DFT results

SrAu2(SO4)4 (C2/m) / r²SCAN / average QTAIM charge of Sr: 1.78 e / average QTAIM charge of Au: 1.31 e / average QTAIM charge of S: 4.05 e / average QTAIM charge of O: -1.29 e
Tl3YAc2S6 (C2/m) / r2SCAN+rVV10 / average QTAIM charge of Tl: 0.59 e / average QTAIM charge of Y: 2.03 e / average QTAIM charge of Ac: 2.06 e / average QTAIM charge of S: -1.32 e
BaSrB2O5 (P21/c) / r²SCAN / average QTAIM charge of Ba: 1.65 e / average QTAIM charge of Sr: 1.65 e / average QTAIM charge of B: 2.40 e / average QTAIM charge of O: -1.62 e
PdAgZn5 (Imma) / r²SCAN / average QTAIM charge of Pd: -0.71 e / average QTAIM charge of Ag: -0.24 e / average QTAIM charge of Zn: 0.19 e
Na2PbZnF8 (Cmmm) / r²SCAN / average QTAIM charge of Na: 0.91 e / average QTAIM charge of Pb: 2.50 e / average QTAIM charge of Zn: 1.50 e / average QTAIM charge of F: -0.73 e
Ra2PuN3 (Cmcm) / r²SCAN / average QTAIM charge of Ra: 1.43 e / average QTAIM charge of Pu: 1.68 e / average QTAIM charge of N: -1.51 e
Rb3NpSn2Te6 (C2/m) / r2SCAN+rVV10 / average QTAIM charge of Rb: 0.77 e / average QTAIM charge of Np: 1.69 e / average QTAIM charge of Sn: 0.80 e / average QTAIM charge of Te: -0.93 e
Cr3TeBr7 (P3m1) / r2SCAN+U+rVV10 / average QTAIM charge of Cr: 1.36 e / average QTAIM charge of Te: -0.31 e / average QTAIM charge of Br: -0.54 e